At the transition-state theory on RPBE//r2SCAN+rVV10 level, the etch step (*Si)SiHCl2 + HF(g) + H2O(g) → *SiH + H2O(g) + SiHCl2F(g) (HF breaking the last Si-Si back bond, with H2O as the proton's relay) on hydrogen-terminated silicon (111) with one Si-H bond per top-layer atom (computational cell spanning 1.15 nm² in the surface plane) (remark: r2SCAN+rVV10 missed its lab check on barriers; a lower path may exist) shows a decadic logarithm of the barrier-crossing rate constant in s⁻¹ from the adsorbed state at 25 °C of -27.5 and a decadic logarithm of the barrier-crossing rate constant in s⁻¹ from the adsorbed state at 250 °C of -11.2.

According to transition-state theory on ωB97M-V//r2SCAN+rVV10, the reaction Sn-O-H* + HfCl4 → Sn-O-HfCl3* + HCl (next cycle's ligand exchange; following O-H* + SnCl4 → O-SnCl3* + HCl and then O-SnCl3* + H2O → O-SnCl2(OH)* + HCl and then O-SnCl2(OH)* + H2O → O-SnCl(OH)2* + HCl and then O-SnCl(OH)2* + H2O → O-Sn(OH)3* + HCl; the grafted Sn is bonded to one O and one OH of the surface) on alpha-cristobalite SiO2 (101) surface, single silanol coverage 4.9 /nm² (cell cross-section 1.63 nm² parallel to the surface) (remark: r2SCAN+rVV10 missed its lab check on barriers; a lower path may exist; the products lie above the transition state) has a log k (base 10, s⁻¹) referenced to the adsorbed state, T = 100 °C of 0.8, a log k (base 10, s⁻¹) referenced to the adsorbed state, T = 200 °C of 3.5, a log k (base 10, s⁻¹) referenced to the adsorbed state, T = 300 °C of 5.3 and a log k (base 10, s⁻¹) referenced to the adsorbed state, T = 400 °C of 6.5.